Simulation summary

1. ThP7 (P212121): r2SCAN volume 19.0 Å3/atom